Simulation summary

crystal, system, functional, remark, min. Ta-Ta bond distance [Å], length of the longest tantalum–tantalum bond [Å], distance from surface Ta to the bonded N atom of the adsorbate [Å]
bare Ta(110) slab, "surface Ta atom (bonded to 9 Ta, and to N of the adsorbate; 0.1 Å above the adsorbate-free surface's top heavy atom) beside reacted NO (split into N (on Ta) and O (on Ta)), coverage 0.81 per nm²", r2SCAN+rVV10, other products may be lower, 2.72, 3.29, 2.01